An O atom (bonded to 3 In and 1 Ga at 1.87 to 2.28 Å) in a-InGaZnO (In:Ga:Zn = 2:2:1) (defect-free, quenched sample 3) was studied in r²SCAN (remark: such values missed their lab check; a learned potential made the glass), where its C_Q(¹⁷O) equals -2.83 MHz and its electric-field-gradient (EFG) asymmetry η equals 0.56. Within DD-RSH-CAM, interstitial As in zinc-blende ZnSe [F-43m] (remark: the guest may have taken a host atom's site) is found to have a shortest As–Se bond length, q = +3 of 2.44 Å. gaseous MgI(NH2)⁺ (doublet, cation of: amidoiodomagnesium) was studied in ωB97X-D3(BJ), where its zero-point vibrational energy equals 0.664 eV, its lowest normal-mode frequency (harmonic) equals 57 cm⁻¹ and its maximum harmonic wavenumber ν̃_max equals 3517 cm⁻¹. Within LAK ΔSCF on r²SCAN geometries, a hydroxyl's O at interstitial H (charge +1) in a-InGaO (In:Ga = 2:1) (remark: a learned potential made the glass; without the cell's charged background, about 0.2 eV higher per unit of positive charge; some sites include a lasting rearrangement of the glass) is found to have a mean shift in O 1s core-electron binding energy (ΔCEBE) across 8 sites, measured from the oxygen average in the defect-free film of 1.70 eV, a minimum ΔEB(O 1s) over 8 sites, referenced to the mean for O in the defect-free film of 1.21 eV, a highest O 1s core-level shift among 8 sites, relative to the mean O 1s binding energy of the defect-free film of 2.20 eV, an O 1s core-level shift (CLS) averaged over the 3 sites with 3 In as bonded neighbours and referenced to the mean O binding energy in the defect-free film of 1.75 eV and an O 1s core-level binding energy shift relative to the O average in the defect-free film, averaged over the 3 sites bonded to 1 In and 2 Ga of 1.92 eV. Al on Hf's site next to F on O's site in monoclinic HfO2 [P21/c] (charge +1, spin 1/2, on the O site with 3 Hf at a mean 2.08 Å, about C1 symmetry, nucleus: Al with 5 O at 1.84 to 2.00 Å, part of the defect, 2.91 Å from the atom with the most spin) was studied in HSE (remark: a lower, rearranged state exists), where its aluminum-27 nuclear quadrupole coupling eQV_zz/h equals 10.1 MHz, its EFG asymmetry (Vxx − Vyy)/Vzz equals 0.10, its spin-up minus spin-down electron count in the atom's Voronoi cell equals -0.004 electrons, its s-orbital spin population in the atom's PAW sphere equals -0.001 electrons, its integrated p spin density inside the atomic PAW sphere equals -0.001 electrons and its d-projected spin magnetization within the atom's PAW sphere equals -0.001 electrons. Within r²SCAN+rVV10, a wurtzite ZnO (10-10) slab model (space group P63mc, 3 cation layers, no substrate) (bare) (remark: not checked against measurements) is found to have a surface energy (mean of both faces) of 1.3 J m⁻², an energy difference ΔE relative to the bulk P63mc wurtzite polymorph of 445.8 meV per cation and an absolute vacuum-level difference between the two surfaces of 0.01 eV. An O atom (bonded to 1 W at 1.74 Å and 1 Ga at 2.01 Å with an angle of 140°; bonded to the added W; 6.1 Å into the amorphous InGaZnO4 from the interface) at W on Ga's site with added H (charge +4; 5.9 Å into the amorphous InGaZnO4 from the interface) in a stack of a-SiO2 on a-InGaZnO4 (model 2) was studied in PBEsol ΔSCF on HSE06 geometries (remark: atoms' shifts narrowly missed their lab check; one small model of the interface; includes a wider rearrangement of the stack), where its O 1s BE shift vs. the same atom without the defect equals 1.01 eV, its O 1s chemical shift due to initial-state effects, relative to the same atom in the defect-free system equals 1.23 eV and its contribution of final-state screening to the oxygen 1s XPS shift compared with the same atom without the defect equals -0.22 eV. Within r²SCAN, InGaZnO4 (R3m) with Ge on 6.25% of the Zn sites (7.7×10²⁰ cm⁻³) (crystal with Ga and Zn in separate layers, periodic array of neutral dopants, at the undoped r2SCAN lattice, no spin-orbit coupling) (remark: not checked against measurements) is found to have a penetration of the Fermi level into the rigid conduction band of the undoped host filled with as many electrons of 1.415 eV and a rigid-band DOS at EF of the host at the same n-type carrier concentration of 2.2e+21 per eV per cm³. the reaction CH3C(CH)CH3* → CH3C(C)CH3* + H* on Al-terminated Al3Ti(110) was studied in rev-vdW-DF2, where its length of the breaking C-H bond in the transition state equals 1.66 Å, its magnitude of the TS imaginary frequency with the slab atoms held fixed equals 724 cm⁻¹, its net atomic Bader charges summed over the adsorbate in the transition state equals -2.00 e and its ZPE correction to the forward barrier equals -0.16 eV. Within optB88-vdW//rev-vdW-DF2, O-precovered Mo(110) (11.4 O per nm²) with adsorbed Mo(C6H6)(CO)3 (1.75 nm² cell) (remark: the same calculation in rev-vdW-DF2 missed its lab check on clean surfaces; the layer rearranges into a higher form than its reference, and a lower one may exist; the layer has a lower arrangement that the search missed) is found to have a chemisorption or physisorption energy (negative if bound) of -1.74 eV. a substrate-free GeO2 film (tetragonal rutile, P42/mnm) with (101) orientation and 6 layers of cations (bare) was studied in r²SCAN+rVV10 (remark: the same calculation in HSE06 missed its lab check; the k-mesh can miss a band edge), where its ionization energy (IE) from the bulk VBM to the mean vacuum level of the two faces equals 7.75 eV. an isolated pair of neutral K and Ga atoms (lowest electronic state found, positive if the Ga end is positive) was studied in scalar-relativistic r²SCAN, where its dipole moment with the atoms 1.1 Å apart equals -6.13 D, its dipole moment with the atoms 1.2 Å apart equals -6.44 D, its dipole moment with the atoms 1.3 Å apart equals -6.66 D, its dipole moment with the atoms 1.4 Å apart equals -6.80 D, its dipole moment with the atoms 1.5 Å apart equals -6.87 D and its dipole moment with the atoms 1.6 Å apart equals -6.90 D. Within rev-vdW-DF2//r²SCAN+rVV10, the reaction Al* + F* + Zn(C2H5)2(g) → Al(C2H5)* + ZnF(C2H5)(g) at a top Al atom (originally bonded to 2 O and 2 F) on amorphous-phase Al2O3, θ(F) = 7.2 nm⁻² (1.11 nm² cell) (remark: not checked against measurements; one patch of a glass that a learned potential made; the surface is metastable, as it has a lower form) is found to have a ΔE_uptake of the ligand of 0.57 eV. V_O in amorphous Ga-Zn-O (Ga:Zn = 1:2 at. ratio) (156-atom sample no. 5) was studied in r²SCAN (remark: a learned potential made the glass; not checked against measurements; the RPA puts such levels lower in energy), where its E_CBM − ε(+2/0), each charge state in its own ground-state site equals -0.01 eV. Within HSE, Ga-doped wurtzite Al0.67Sc0.33N with Ga on 50% of cation sites (stress-free, one quasi-random Ga24Sc16Al8N48 cell) (remark: the same calculation in r2SCAN+rVV10 missed its lab check) is found to have an ε∞ perpendicular to c of 5.20 and a high-frequency dielectric constant parallel to the c axis of 5.37. An Al atom (bonded to 2 C and Cl) of intact adsorbed AlMe2Cl on bare Al(111) (coverage 0.91 per nm²) was studied in r²SCAN+rVV10, where its d_Al-C equals 1.97 Å, its d_Al-Cl equals 2.30 Å and its vertical offset Δz from the highest non-H atom of the pre-adsorption surface equals 2.6 Å. Within r²SCAN+rVV10, aniline adsorbed on clean (001) surface of C54-type TiSi2 (1.57 nm² cell) (remark: not checked against measurements; includes a rearrangement of the surface; the slab has a lower form) is found to have an adsorption energy for molecular (undissociated) adsorption, negative if favorable of -1.75 eV. An O atom (neighbours Zn at 1.95 Å (which has 4 O), In at 2.17 Å (5 O), In at 2.23 Å (6 O), In at 2.23 Å (4 O); 3.13 Å from the defect) at an O vacancy holding one H (charge 0; as H on metal; the missing O was bonded to 2 In and 1 Zn; nearest metals Zn at 1.8 Å, In at 2.1 Å, In at 2.4 Å, Zn at 2.9 Å and Ga at 3.6 Å) in a-InGaZnO (In:Ga:Zn = 2:1:2) was studied in r²SCAN (remark: not checked against measurements; a learned potential made the glass; this form is never the stable one in HSE06), where its ¹⁷O a_iso equals -44.2 MHz, its smallest-magnitude principal value of the ¹⁷O hyperfine tensor equals -32.3 MHz, its intermediate-magnitude principal value of the ¹⁷O hyperfine tensor equals -32.4 MHz and its largest-magnitude principal component of the oxygen-17 hyperfine interaction equals -67.8 MHz. Within ωB97M-V//r²SCAN+rVV10, clean anatase TiO2(101) with adsorbed H2 (coverage 0.86 per nm², intact) is found to have an E_slab+ads − E_slab − E_ads,free of -0.17 eV. Within ωB97X-D3(BJ), gaseous Ge(OH)(OtBu) (name: (tert-butoxo)(hydroxo)germanium) is found to have a zero-point vibrational energy of 3.814 eV. A Ga atom (bonded to 4 O; 3.42 Å from the defect) at an O vacancy holding two H (charge +2; as one H on metal and a hydroxyl; the missing O was bonded to 3 Ga; nearest metals Ga at 1.8 Å, Ga at 1.8 Å, Ga at 2.6 Å, Ga at 3.1 Å and Ga at 3.5 Å) in Ga2O3 in the amorphous phase was studied in r²SCAN (remark: not checked against measurements; a learned potential made the glass; without the cell's charged background, about 0.2 eV higher per unit of positive charge; with the core hole its sign may differ), where its Ga 1s binding energy shift in the initial-state approximation, relative to the Ga mean in the pristine film equals 0.52 eV and its defect-induced initial-state shift in the Ga 1s binding energy of the same atom equals 0.57 eV. Within CCSD(T)//ωB97X-D3(BJ), the gas-phase dissociative ionization e⁻ + Mo(PMe3) → Mo⁺ + PMe3 + 2 e⁻ (remark: not checked against measurements; a ground state's spin is unsure) is found to have a thermochemical onset at 0 K of 7.51 eV. thermal ALD of Rh on Rh(111) from Rh(CH2CHCHCH2)Cp, then NH3, then H2 (doses: 10 Pa for 2 s then 100 Pa for 10 s then 100 Pa for 10 s, with 5 s purges) was studied in a mean-field microkinetic model on rev-vdW-DF2 (worse than guessing on published processes) (remark: this model missed its lab check; the precursor already loosens a ligand as it lands; the model has no sink for the precursor's carbon, so any that stays limits growth; no growth of Rh; that may be false, as this functional puts deposition too far uphill; not yet steady; a gap in growth may be false, as a full layer can jam in the model), where its net Rh loading per cycle at T = 100 °C equals 0.00 atoms/nm². Within rev-vdW-DF2, SiHCl3 adsorbed on Ru(0001) (remark: some starts fell apart, so it may be short-lived) is found to have a ΔE_ZPE,ads of 0 eV, a q_Bader(ads) of -0.01 e, a Δφ on adsorption at 1.02 nm² per adsorbate of -1.26 eV and a maximum harmonic vibrational wavenumber of the adsorbate of 2215 cm⁻¹.